At the r²SCAN level, Hg$_3$Te$_2$S (space group Imm2) (temperature: 300) shows a S (undoped, 300 K, both scattering models in agreement) of -39 μV K⁻¹.